DFT results

r²SCAN gives the (001) surface plane of orthorhombic SnTl2O3 (space group Pnma, No. 62) a surface formation energy of 0.26 J/m². r²SCAN+rVV10 predicts that monoclinic ZnCu2SiSeS3 (space group Cm, No. 8) has a mass density of 4.46 g/cc, an energy relative to competing phases of 9 meV atom⁻¹ and an atomization energy per atom of 3.95 eV atom⁻¹.